Simulation summary

Ge1 Si1 [C2/c, #15] was studied in LAK (remark: doubtful: it includes the strain energy of another functional's geometry), where its ΔE relative to the Pmma configuration equals -4.805 meV per atom.